Q: What does HISS give for iridium at the gallium position in zinc-blende gallium(III) arsenide (total magnetization (μB): 2 for q = 0, 3 for q = -1) (remark: the spin is unsure; such values missed their lab check)?
A: The vertical emission energy if radiative (electron capture at charge 0) is 0.68 eV, the vertical photoionization energy (electron release from charge -1) is 1.01 eV, the vertical emission energy if radiative (hole capture at charge -1) is 0.71 eV and the vertical photoionization energy (hole release from charge 0) is 1.04 eV.

Q: What does RPBE give for barium fluoride (BaF2) in Fm-3m, cubic (fluorite structure, (111)[11-2] shear, other stress components relaxed)?
A: The true shear stress (at 21% shear strain) is 4.27 GPa, the true shear stress (at 24.5% shear strain) is 4.76 GPa and the true shear stress (at 26.7% shear strain) is 4.83 GPa.

Q: What does rev-vdW-DF2 give for the band of the rock of CH3 bonded to N (mixed with the bend of CH bonded to two C and Hf; antisymmetric N-C stretch of CH3 bonded to N; the 2nd highest in wavenumber of 3 such; 8 modes per cell) at the reacting site after the step HfCp(NMe2)3 → Hf(C5H5)(NMe2)2* + NMe2* on clean Si(100)-p(2×2) with buckled dimers (supercell cross-section 1.2 nm²) (remark: the product may have lower forms)?
A: The harmonic wavenumber (intensity-weighted mean) is 1095 cm-1.

Task: estimate the DFT-HSE06 result for the complex formed by antisite carbon on the silicon sublattice and magnesium at the silicon position in 4H-silicon carbide (hexagonal and quasi-cubic Si sites, net spin 2 μB at charge 0 and 1 μB at charge -1, metastable configuration at charge -1) (remark: the spin is unsure).
Answer: mass-weighted displacement ΔQ between the charge states (0/-1) 0.77 amu^½ Å and largest displacement of an atom between the charge states (0/-1) 0.07 Å

Task: estimate the ωB97X-D3(BJ) result for the gas-phase protonolysis TS for HfCl3I + HI → HfCl2I2 + HCl (on the singlet potential energy surface).
Answer: H-Cl distance (forming bond) 1.61 Å and H-Cl Mayer bond order (forming bond) 0.38

Q: What does LAK ΔSCF on r²SCAN geometries give for an O atom (neighbours Zn at 1.92 Å (which has 4 O), Zn at 2.00 Å (5 O), In at 2.02 Å (4 O); 2.41 Å from the defect) at an O vacancy with one H 2.9 Å away (charge -1; as H on metal; the missing O was bonded to 1 Ga and 2 Zn; the metals nearest to the vacant site are Ga at 1.5 Å, Zn at 1.7 Å, Zn at 1.8 Å, Zn at 2.7 Å and Ga at 3.3 Å) in a-In–Ga–Zn–O with cation ratio In:Ga:Zn = 1:3:6 (remark: not checked against measurements; a learned potential made the glass; metals trap two of the electrons, and in HSE06 such forms are almost never as stable as charge +1; without the cell's charged background, about 0.2 eV higher per unit of positive charge)?
A: The core-level O 1s binding-energy shift (relative to its element's mean in the defect-free film) is -0.71 eV.

Task: estimate the RPBE-D3(0) on r²SCAN+rVV10 geometries result for one H atom on free-standing monolayer h-BN with a vacancy cluster of one B and its three nearest neighbours (landing-site geometry) (remark: bonds of the sheet break open).
Answer: net spin moment 1 μB

Task: estimate the DD-RSH-CAM result for Re on Al's site in α-AlF3 in R-3c (remark: this charge state isn't settled).
Answer: distance from the Re atom to its nearest neighbour, F (charge +1) 1.91 Å, displacement of the Re atom from the lattice site (charge +1) 0.00 Å, distance from the Re atom to its nearest neighbour, F (charge 0) 1.96 Å, displacement of the Re atom from the lattice site (charge 0) 0.01 Å, distance from the Re atom to its nearest neighbour, F (charge -1) 2.05 Å and displacement of the Re atom from the lattice site (charge -1) 0.01 Å

Task: estimate the RPBE on rescaled rev-vdW-DF2 geometries result for Ni in place of one Ti atom in the top plane of the Si/Ti-terminated C54-TiSi2(131) surface (axes a < b < c) (remark: the same calculation in rev-vdW-DF2 missed its lab check on pure metals).
Answer: substitution energy (Ni taken from ferromagnetic solid Ni, Ti returned to solid Ti) -0.03 eV and segregation energy (from the like site 4.6 Å deep, negative if this site is favored) -1.65 eV

Task: estimate the PBEsol on HSE06 geometries result for the complex formed by sulfur at the oxygen position and an oxygen vacancy defect in monoclinic hafnium dioxide (charge -1, spin 1/2, on the O site with 3 Hf at a mean 2.08 Å and the O site with 3 Hf at a mean 2.08 Å, about C1 symmetry, nucleus: Hf with 6 O at 2.04 to 2.31 Å and 1 S at 2.40 Å, 4.46 Å from the atom with the most spin) (remark: hardly checked against measurements for such a metal; this charge is never the stable one; the orbital term is left out, and may be large; the isotropic part lacks core polarization).
Answer: isotropic ¹⁷⁷Hf hyperfine coupling a 25.9 MHz and axial ¹⁷⁷Hf hyperfine coupling b (A∥ = a + 2b) 1.56 MHz

Task: estimate the DFT-HSE06 result for magnesium at the zirconium position in monoclinic zirconium oxide (total magnetization (μB): 1 for q = -1, 0 for q = -2) (remark: one charge is never the lowest (negative U); such values missed their lab check).
Answer: effective phonon energy (charge -1, along the -1/-2 configuration coordinate) 37 meV, relaxation energy (charge -2, from the geometry of charge -1) 1.42 eV, Huang Rhys factor (charge -2, from the geometry of charge -1) 31, effective phonon energy (charge -2, along the -1/-2 configuration coordinate) 42 meV and emission width at 0 K (electron capture at charge -1) 0.61 eV

Task: estimate the HSE06 at r²SCAN's lattice result for the complex formed by boron at the gallium position and cadmium at the gallium position in wurtzite gallium(III) nitride (charge -1, C1 symmetry, local vibrational mode: the 3rd highest of 7) (remark: may lie within the host's longitudinal optical band).
Answer: harmonic wavenumber 769 cm-1

Q: What does r²SCAN ΔSCF on r²SCAN+rVV10 geometries give for a C atom (bonded to H, 2 C and Co, and to Ni of the surface) of intact adsorbed CoCp2 on bare NiSi(010), in the setting Pnma, whose b is the shortest axis (coverage 0.89 per nm²) (remark: not checked against measurements; the thin slab distorts; the surface is metastable, as it has a lower form; partly dissociated, with a bond stretched by over 18%; a bond of the surface opens)?
A: The core-level C 1s binding-energy shift (relative to C bonded to 4 H in gaseous CH4, after adding the adsorbate-free surface's work function) is -1.50 eV, the initial-state part of the C 1s shift (relative to C bonded to 4 H in gaseous CH4, after adding the adsorbate-free surface's work function) is 2.77 eV and the final-state (screening) part of the C 1s shift (relative to C bonded to 4 H in gaseous CH4, after adding the adsorbate-free surface's work function) is -4.27 eV.

Task: estimate the DFT-r2SCAN result for cleavage along the (111) plane of lead(II) telluride (PbTe) in Fm-3m, cubic (interlayer spacing 1.89 Å at the cut, Te termination on one face and Pb on the other) (remark: not checked against measurements).
Answer: peak traction (in rigid separation) 9.99 GPa and opening at the peak traction 0.97 Å

Task: estimate the r²SCAN on r²SCAN+rVV10 geometries result for c-CeO2(111) (fluorite, Fm-3m, free-standing slab, 6 cation layers) (1×2, no adsorbates, 2 La_Ce + 1 V_O / 102 Å², dopants in the outermost cation layer) (remark: not checked against measurements).
Answer: solution energy (taking up hexagonal La2O3 and giving off fluorite CeO2) -0.308 eV per La and change on doping in the vacuum-level step (face near the dopants minus far face) -0.19 eV

Q: What does rev-vdW-DF2 give for Cu(CH3CH(CH3)NC(CH2)NCH(CH3)CH3) adsorbed on Al/Cu-terminated η2-CuAl(001) (axes b < c < a)?
A: The shortest bond from adsorbate Cu to surface Al is 2.39 Å, the shortest bond from adsorbate Cu to surface Cu is 2.53 Å, the shortest bond from adsorbate C to surface Al is 2.14 Å, the shortest bond from adsorbate N to surface Al is 2.08 Å, the longest C-C bond length within the adsorbate is 1.53 Å and the longest C-N bond length within the adsorbate is 1.52 Å.

Q: What does HSE06-D3(BJ)//r²SCAN+rVV10 with a ωB97M-V cluster correction give for the etch step (*Ge)2(*GeF)GeF + Cl2(g) → (*Ge)2GeClF + *GeClF (Cl2 breaking the Ge-Ge dimer bond) on Ge(100)-(2×1), with one F on each dimer atom (1.28 nm² cell) (remark: not checked against measurements)?
A: The adsorption energy before reaction (negative if bound) is -0.20 eV and the reaction energy (from the separated reactants to the product) is -3.38 eV.

Q: What does DFT-PBEsol give for the band of the rock of CH3 bonded to N (mixed with the N-C stretch of CH3 bonded to N; antisymmetric deformation of CH3 bonded to N; the highest in wavenumber of 3 such; one mode per cell) at the reacting site after the step O-Hf(C5H5)(NMe2)2* → O-HfH(C5H5)(NMe2)* + MeN=CH2 (earlier: HfCp(NMe2)3 binds at O-H and loses NMe2 as HNMe2) on hydroxylated (101) face of α-cristobalite SiO2 with 4.9 OH nm⁻² present as single silanols (supercell cross-section 1.6 nm²) (remark: such values missed their lab check in r2SCAN+rVV10; the product may have lower forms)?
A: The harmonic wavenumber is 1251 cm-1.

Q: What does DD-RSH-CAM give for Au on Ta's site in Ta3N5 in Cmcm (on the 8f site with 6 N neighbours at a mean 2.09 Å) (remark: spin-orbit coupling matters here, and is left out; less sure for a partly filled d or f shell)?
A: The transition level above valence band (0/-2) is 1.21 eV, the transition level below conduction band (0/-2) is 1.10 eV, the transition level above valence band (-2/-4) is 1.51 eV and the transition level below conduction band (-2/-4) is 0.80 eV.

Q: What does harmonic transition-state theory on rev-vdW-DF2 give for H abstraction from HCOOH* forming HCOO* and H* on Ru(0001) functionalized with 2.5 acac per nm² (1.59 nm² cell, acac: acetylacetonate) (remark: this method missed its lab check on clean surfaces' barriers; any barrier to entering the layer is left out)?
A: The log10 of the reaction probability per collision from the gas (300 °C, if the layer doesn't block it) is -0.5.

Task: estimate the DFT-r2SCAN result for Cu6Sn5 in C2/c, monoclinic (η′-phase structure, axes b < c < a, β = 98°, in shear on (110) along [-110], other stresses relaxed) (remark: not checked against measurements; earlier instabilities weren't tested).
Answer: engineering shear strain at the peak stress 19.2 %

Task: estimate the r²SCAN molecular dynamics result for one impact of a neutral 25 eV F atom on single layer of MoS2 (normal impact, aim point at in-plane distances of 1.44 and 1.89 Å from two outermost-layer S atoms, sample at 0 K, depths referenced to the topmost host atom, negative outward) (remark: one trajectory, not a mean).
Answer: gain in potential energy (at 281.6 fs) 4.09 eV

Task: estimate the PBEsol ΔSCF on HSE06 geometries result for an O atom (bonded to 1 H at 1.00 Å, 1 Al at 1.91 Å and 2 Zn at 2.02 Å; bonded to the added H; 0.5 Å into the amorphous InGaZn4O7 from the interface) at W on Zn's site with added H (charge +5; 1.9 Å into the amorphous InGaZn4O7 from the interface) in a stack of amorphous Al2O3 on amorphous InGaZn4O7 (remark: atoms' shifts narrowly missed their lab check; one small model of the interface; includes a wider rearrangement of the stack; an unsure alignment).
Answer: core-level O 1s binding-energy shift (relative to the mean line inside the amorphous InGaZn4O7 without the defect) 2.06 eV, initial-state part of the O 1s shift (relative to the mean line inside the amorphous InGaZn4O7 without the defect) 1.06 eV and final-state (screening) part of the O 1s shift (relative to the mean line inside the amorphous InGaZn4O7 without the defect) 1.00 eV

Q: What does rev-vdW-DF2//r²SCAN+rVV10 give for the reaction Y* + 3 F* + 2 HBr(g) → Y vacancy + YFBr2(g) + 2 HF(g) at a top Y atom (originally bonded to 8 F) on (010) YF3 (1.66 nm^2 surface supercell) (remark: r2SCAN+rVV10 missed its lab check on which materials etch)?
A: The overall reaction energy per atom removed is 5.70 eV.